DFT results

According to r2SCAN, Sr₂Pd₁₅Bi₂ [R-3m, rhombohedral] has a Pd 4d electron count per atom (filled states) of 9.4, a band center ε_4d − EF of occupied Pd states of -2.36 eV, a Bi 6s electron count per atom (filled states) of 1.8, a band center ε_6s − EF of occupied Bi states of -10.81 eV, a Bi 6p electron count per atom (filled states) of 2.9 and a band center ε_6p − EF of occupied Bi states of -4.19 eV.

According to r2SCAN, BaLaPd₂In₄ [Amm2, orthorhombic] has a Ba 5p electron count per atom (filled states) of 5.9, a band center ε_5p − EF of occupied Ba states of -13.81 eV, a La 5d electron count per atom (filled states) of 2.0, a band center ε_5d − EF of occupied La states of -2.39 eV, a La 4f electron count per atom (filled states) of 0.2 and a band center ε_4f − EF of occupied La states of -1.63 eV.

According to r2SCAN, PtAg3 [P4/mmm] has a Pt 5d electron count per atom (filled states) of 9.2, a band center ε_5d − EF of occupied Pt states of -2.43 eV, an Ag 4d electron count per atom (filled states) of 9.9 and a band center ε_4d − EF of occupied Ag states of -4.61 eV.

At the r2SCAN level, VNi7Sb2As2 [I4/mmm] shows a Sb 5p electron count per atom (filled states) of 3.3, a band center ε_5p − EF of occupied Sb states of -3.85 eV, an As 4s electron count per atom (filled states) of 1.7, a band center ε_4s − EF of occupied As states of -11.64 eV, an As 4p electron count per atom (filled states) of 3.7 and a band center ε_4p − EF of occupied As states of -3.99 eV.

According to r²SCAN+rVV10, AuOsBr6 [C2/m] has an Au 5d electron count per atom (filled states) of 9.4, an Au 5d-band center vs. VBM (occupied states) of -3.60 eV, an Os 5d electron count per atom (filled states) of 6.3, an Os 5d-band center vs. VBM (occupied states) of -3.01 eV, a Br 4p electron count per atom (filled states) of 5.2 and a Br 4p-band center vs. VBM (occupied states) of -2.92 eV.

At the r2SCAN level, V₂Pd₉Sb [P4/mmm, tetragonal] shows a V 3d electron count per atom (filled states) of 3.6, a band center ε_3d − EF of occupied V states of -1.88 eV, a Pd 4d electron count per atom (filled states) of 9.3, a band center ε_4d − EF of occupied Pd states of -3.10 eV, a Sb 5s electron count per atom (filled states) of 1.6 and a band center ε_5s − EF of occupied Sb states of -10.00 eV.

According to r2SCAN, CdSnGeO5 [C2/c] has a Cd 4d electron count per atom (filled states) of 10, a Cd 4d-band center vs. VBM (occupied states) of -6.17 eV, a Sn 5s electron count per atom (filled states) of 0.6, a Sn 5s-band center vs. VBM (occupied states) of -6.48 eV, a Sn 5p electron count per atom (filled states) of 0.9 and a Sn 5p-band center vs. VBM (occupied states) of -3.82 eV.

According to r²SCAN+rVV10, BaHfSe3 [P-1] has a Ba 5p electron count per atom (filled states) of 6.0, a Ba 5p-band center vs. VBM (occupied states) of -13.19 eV, a Hf 5d electron count per atom (filled states) of 2.7, a Se 4p electron count per atom (filled states) of 4.8 and a Se 4p-band center vs. VBM (occupied states) of -2.33 eV.

At the r2SCAN level, HfZr5Ga3 [P63/mcm] shows a Ga 4p electron count per atom (filled states) of 2.4 and a band center ε_4p − EF of occupied Ga states of -2.16 eV.

At the r2SCAN level, AuGa [Pnma, orthorhombic] shows an Au 5d electron count per atom (filled states) of 9.5, a band center ε_5d − EF of occupied Au states of -5.50 eV, a Ga 4s electron count per atom (filled states) of 1.3, a band center ε_4s − EF of occupied Ga states of -6.60 eV, a Ga 4p electron count per atom (filled states) of 2.2 and a band center ε_4p − EF of occupied Ga states of -4.29 eV.

At the r2SCAN level, Na₂Cu₂ZrS₄ [C2/m, monoclinic] shows a Cu 3d electron count per atom (filled states) of 9.7, a Cu 3d-band center vs. VBM (occupied states) of -2.54 eV, a Zr 4d electron count per atom (filled states) of 2.7, a S 3p electron count per atom (filled states) of 4.9 and a S 3p-band center vs. VBM (occupied states) of -3.84 eV.

According to r2SCAN, ScMgPdAg [F-43m] has a Sc 3d electron count per atom (filled states) of 1.9, a band center ε_3d − EF of occupied Sc states of -2.06 eV, a Pd 4d electron count per atom (filled states) of 9.4, a band center ε_4d − EF of occupied Pd states of -3.23 eV, an Ag 4d electron count per atom (filled states) of 9.8 and a band center ε_4d − EF of occupied Ag states of -5.53 eV.

At the r2SCAN level, La5Sn11 [Immm] shows a Sn 5p electron count per atom (filled states) of 2.5 and a band center ε_5p − EF of occupied Sn states of -2.10 eV.

At the r²SCAN+rVV10 level, BaCeAgSe₂S [Cmcm, orthorhombic] shows an Ag 4d electron count per atom (filled states) of 9.7, an Ag 4d-band center vs. VBM (occupied states) of -4.86 eV, a Ba 5p electron count per atom (filled states) of 6.0, a Ba 5p-band center vs. VBM (occupied states) of -13.73 eV, a Ce 5d electron count per atom (filled states) of 1.9 and a Ce 4f electron count per atom (filled states) of 1.3.

At the r2SCAN level, PbRh₂(SeO₃)₄ [P1, triclinic] shows a Pb 6s electron count per atom (filled states) of 1.9, a Pb 6s-band center vs. VBM (occupied states) of -6.38 eV, a Pb 6p electron count per atom (filled states) of 0.8, a Pb 6p-band center vs. VBM (occupied states) of -3.98 eV, a Rh 4d electron count per atom (filled states) of 7.2 and a Rh 4d-band center vs. VBM (occupied states) of -2.08 eV.

According to r²SCAN+rVV10, K₄Ce₃PuSe₈ [R-3m, rhombohedral] has a K 3p electron count per atom (filled states) of 6.0, a K 3p-band center vs. VBM (occupied states) of -14.37 eV, a Ce 5d electron count per atom (filled states) of 1.7, a Ce 4f electron count per atom (filled states) of 1.2, a Ce 4f-band center vs. VBM (occupied states) of -0.25 eV and a Pu 6d electron count per atom (filled states) of 2.0.

At the r2SCAN level, BaCu₂Sb₂ [I4/mmm, tetragonal] shows a Sb 5p electron count per atom (filled states) of 4.2 and a band center ε_5p − EF of occupied Sb states of -3.26 eV.

According to r2SCAN, ZrTi₆Bi₆ [P6/mmm, hexagonal] has a Bi 6p electron count per atom (filled states) of 3.6 and a band center ε_6p − EF of occupied Bi states of -3.69 eV.

According to r²SCAN+rVV10, Ba2PrInSe5 [Cmc21] has a Ba 5p electron count per atom (filled states) of 6.0, a Ba 5p-band center vs. VBM (occupied states) of -12.16 eV, a Pr 5d electron count per atom (filled states) of 1.9, an In 5s electron count per atom (filled states) of 1.0, an In 5s-band center vs. VBM (occupied states) of -5.78 eV and an In 5p electron count per atom (filled states) of 1.6.

According to r2SCAN, Cu₂Nb₈O₂₁ [C2/m, monoclinic] has a Cu 3d electron count per atom (filled states) of 9.7, a Cu 3d-band center vs. VBM (occupied states) of -0.75 eV, a Nb 4d electron count per atom (filled states) of 2.5, a Nb 4d-band center vs. VBM (occupied states) of -5.93 eV, an O 2p electron count per atom (filled states) of 4.8 and an O 2p-band center vs. VBM (occupied states) of -4.73 eV.

According to r²SCAN+U, Mn₂VO₄(OH) [Pnma, orthorhombic] has a H 1s electron count per atom (filled states) of 0.3 and a H 1s-band center vs. VBM (occupied states) of -7.75 eV.

At the r2SCAN level, Ti₂NbGe₂ [P4/mbm, tetragonal] shows a Ge 4p electron count per atom (filled states) of 3.0 and a band center ε_4p − EF of occupied Ge states of -3.42 eV.

According to r2SCAN, Sc₈CoAu₂ [C2/m, monoclinic] has a Sc 3d electron count per atom (filled states) of 1.9, a band center ε_3d − EF of occupied Sc states of -1.36 eV, a Co 3d electron count per atom (filled states) of 7.9, a band center ε_3d − EF of occupied Co states of -2.09 eV, an Au 5d electron count per atom (filled states) of 9.5 and a band center ε_5d − EF of occupied Au states of -5.33 eV.

At the r²SCAN+rVV10 level, BaZrS₃ [Cc, monoclinic] shows a Ba 5p electron count per atom (filled states) of 6.0, a Ba 5p-band center vs. VBM (occupied states) of -12.60 eV, a Zr 4d electron count per atom (filled states) of 2.7, a S 3p electron count per atom (filled states) of 4.9 and a S 3p-band center vs. VBM (occupied states) of -2.13 eV.